Computed values

Compound & Symmetry & System & Method & Remark & Result \\
\hline
Cd$_{3}$HgTe$_{4}$ & Cm, No. 8 & +2% (100) biaxial strain & DFT (PBEsol) & - & energy difference ΔE with respect to the unstrained lattice 5.658 meV per atom; ⟨σ$_{∥}$⟩ (tension positive) 1.372 GPa \\
4H-silicon carbide & - & +1% uniaxial deformation along [0001], cell otherwise fixed & PET-OMat-S (machine-learned potential) & - & energy difference ΔE with respect to the unstrained lattice 1.703 meV per atom; stress along the uniaxial loading direction (positive for tension) 5.177 GPa \\
orthorhombic ZnGeN2 & Pna21 & -1.5% biaxial strain in the (100) plane & DFT (PBE) & - & energy difference ΔE with respect to the unstrained lattice 6.202 meV per atom; ⟨σ$_{∥}$⟩ (tension positive) -5.309 GPa \\
bismuth selenide & Pnma, No. 62 & +2% (100) biaxial strain & CHGNet 0.3.0+D3(BJ) (machine-learned potential) & - & energy difference ΔE with respect to the unstrained lattice 2.029 meV per atom; ⟨σ$_{∥}$⟩ (tension positive) 0.611 GPa \\
Ba2RuPbO6 & P4/mmm & +3.6% uniaxial strain along [100] & SevenNet-0 (machine-learned potential) & - & energy difference ΔE with respect to the unstrained lattice 8.446 meV per atom; stress along the uniaxial loading direction (positive for tension) 4.801 GPa \\
MnMoGe$_{2}$ & P2$_{1}$, No. 4 & +2% (001) biaxial strain & MACE-MPA-0 (machine-learned potential) & - & energy difference ΔE with respect to the unstrained lattice 8.110 meV per atom; ⟨σ$_{∥}$⟩ (tension positive) 4.204 GPa \\
GaHg & P213 & +1% uniaxial strain along [001] & DFT (PBE) & doubtful & energy difference ΔE with respect to the unstrained lattice -0.133 meV per atom \\
Cd$_{6}$SSe$_{2}$Te$_{3}$ & Cm, No. 8 & -0.75% (001) biaxial strain & Stillinger-Weber (force field) & - & energy difference ΔE with respect to the unstrained lattice 0.900 meV per atom; ⟨σ$_{∥}$⟩ (tension positive) -0.647 GPa \\